Computed values

| compound | space group | case | method | remark | result |
|---|---|---|---|---|---|
| BaYPt4 | F-43m | - | WC | - | average volume per atom 19 A^3/atom |
| trilithium phosphate (Li$_{3}$PO$_{4}$) | Pnma, No. 62 | - | PBEsol | - | lowest optical-branch frequency at the BZ center (negative for an imaginary mode) 90.76 1/cm |
| Sr$_{3}$Ag$_{2}$Zn$_{2}$Sb$_{4}$ | P$\bar{3}$m1, No. 164 | - | HSEsol | - | theoretical electronic band gap 0.0 eV |
| BaMgCu$_{2}$P$_{2}$ | P$\bar{3}$m1, No. 164 | +3% equibiaxial strain in (10$\bar{1}$0), other strain components zero | PBEsol | - | DOS near E$_{F}$ (about ±0.2 eV) 0.121 states/eV per atom; ΔE vs. the undeformed cell 17.12 meV per atom; average in-plane stress (tensile positive) 4.748 GPa |
| CaBi$_{4}$O$_{6}$Br$_{2}$ | I4/mmm, No. 139 | - | HSE06+D3(BJ) | - | lowest optical-branch frequency at the BZ center (negative for an imaginary mode) 29.76 1/cm |
| Cd$_{2}$HgS$_{2}$Se | Imm2, No. 44 | - | vdW-DF | - | E$_{form}$ -0.6 eV atom⁻¹ |
| Ti$_{2}$V$_{3}$Cu | R$\bar{3}$m, No. 166 | - | PBEsol | - | lowest optical-branch frequency at the BZ center (negative for an imaginary mode) 115.7 1/cm |
| BeCd$_{3}$S$_{2}$Se$_{2}$ | R3m, No. 160 | - | PET-MAD-S 1.6+D3(BJ) (machine-learned potential) | - | average volume per atom 24 A^3/atom |
| MnNi$_{5}$In$_{4}$ | P4/mmm, No. 123 | - | r²SCAN | doubtful: it includes the strain energy of another functional's geometry | E$_{form}$ -0.1 eV atom⁻¹ |
| Ba$_{3}$Mg$_{2}$Cu$_{2}$Bi$_{4}$ | P$\bar{3}$m1, No. 164 | +2% equibiaxial strain in (0001) | r²SCAN | - | average volume per atom 33 A^3/atom |
| H$_{4}$CdO$_{2}$F$_{2}$ | C2/m, No. 12 | - | PBE0-1/3 | - | theoretical minimum direct band gap 7.703 eV |
| Ca$_{4}$Mn$_{4}$P$_{4}$CN$_{3}$ | I4mm, No. 107 | - | r²SCAN | - | magnetization M 0.4 μB/atom |
| Mg$_{3}$Cd$_{2}$ZnTe$_{6}$ | P$\bar{4}$m2, No. 115 | - | HSE06 | - | unit-cell edge length a 4.550 Å; cell length c 19.36 Å; density 4.677 g/cc; mean NN distance 2.774 Å; shortest Zn nearest-neighbour distance 2.703 Å; maximum first-shell Zn–neighbour separation r$_{max}$ 2.703 Å |
| SrAuAl$_{2}$Ge | I4mm, No. 107 | - | PBEsol | - | average volume per atom 21 A^3/atom |
| SrCaCu$_{2}$As$_{2}$ | P$\bar{3}$m1, No. 164 | uniaxial strain ∥ [0001]: -0.75% | LDA | - | DOS near E$_{F}$ (about ±0.2 eV) 0.115 states/eV per atom |
| HfGe$_{2}$SiO$_{8}$ | Cmmm, No. 65 | - | LAK | doubtful: it includes the strain energy of another functional's geometry | E$_{form}$ -2.6 eV atom⁻¹ |